Calculated properties

HSE06 on r²SCAN geometries run on amorphous In-Ga-Zn oxide (In:Ga:Zn = 1:4:1), O atom (neighbours Ga at 1.86 Å (which has 4 O), Ga at 1.87 Å (4 O), In at 2.10 Å (4 O); 2.46 Å from the defect) at interstitial H (charge -1; as H on metal; nearest metals Ga at 1.8 Å, In at 1.9 Å, Ga at 2.8 Å, Ga at 3.0 Å and Zn at 3.2 Å) (remark: such values missed their lab check; a learned potential made the glass; usually not the lowest form at this charge) finished: quadrupole coupling C_Q of ¹⁷O = 3.34 MHz, field-gradient asymmetry η = 0.34
GGA-PBEsol run on wurtzite GaN alloyed with Li and Ti at 4.17% and 8.33% of the cation sites, respectively, zero stress, single Ga₄₂Ti₄Li₂N₄₈ SQS, homogeneous polarization switching via the nonpolar h-BN-like phase (remark: not checked against measurements) finished: switching barrier = 353.3 meV per formula unit, energy of the reversed state relative to the start, with the dopants left in place = -5.0 meV per formula unit, spontaneous polarization (half the charge switched along c) = 131.7 μC/cm²
r²SCAN ΔSCF on r²SCAN+rVV10 geometries run on clean Mo(110), C atom (in C11H13Hf; bonded to H, 2 C and Hf; one of 9 alike) of reacted HfCp2Me2 (split into C11H13Hf (on Mo) and CH3 (on Mo)), coverage 0.89 × 10¹⁴ cm⁻² (remark: not checked against measurements; other products may be lower) finished: core-level C 1s binding-energy shift (relative to C bonded to H, 2 C and Hf in gaseous HfCp2Me2, after adding the adsorbate-free surface's work function) = -0.73 eV
GGA-PBEsol run on Cu (space group Fm-3m), ordered alloy with Te on 1 of 16 Cu sites, neutral Cu15Te cell of symmetry Im-3m, in tension along [110], other stresses relaxed finished: true tensile stress (at 1% tensile strain) = 1.12 GPa, true tensile stress (at 2.5% tensile strain) = 2.43 GPa, true tensile stress (at 5% tensile strain) = 3.62 GPa, true tensile stress (at 6.2% tensile strain) = 3.84 GPa, true tensile stress (at 7.5% tensile strain) = 3.91 GPa, true tensile stress (at 8.8% tensile strain) = 3.81 GPa